crystal; case; theory; remark; transition level ε(2+/0) measured down from the CBM [eV]; transition level ε(2+/0) measured from the VBM [eV]
peroxo species hosting self-trapped holes (charge state +2) in reduced-density a-InGaZnO₄ (5.24 g/cm³); on atoms up to a few Å from a valence-band-edge O atom initially bound to In (2.06 Å), In (2.08 Å) and In (2.09 Å); r²SCAN; "a learned potential made the glass; not checked against measurements, and a related check on crystals missed; one site in one model; includes a lasting rearrangement of the glass; the holes would rather be in the valence band"; 1.37; -0.13